HiPr-amd adsorbed on Al-terminated θ-CuAl2(001), HiPr-amd: N,N'-diisopropylacetamidine by rev-vdW-DF2 => shortest bond from adsorbate C to surface Al 2.07 Å, shortest bond from adsorbate N to surface Al 1.99 Å, longest C-C bond length within the adsorbate 1.53 Å, longest C-N bond length within the adsorbate 1.58 Å
CH₃CCHCCH₂(ads) on RuAl(100) with Al termination by rev-vdW-DF2 => shortest bond from adsorbate C to surface Al 2.00 Å, longest C-C bond length within the adsorbate 1.51 Å
CH₂CHCCH(ads) on Al₃Ta(110) with Al termination by rev-vdW-DF2 => shortest bond from adsorbate C to surface Al 2.01 Å, shortest bond from adsorbate C to surface Ta 2.26 Å, longest C-H bond length within the adsorbate 1.11 Å, longest C-C bond length within the adsorbate 1.54 Å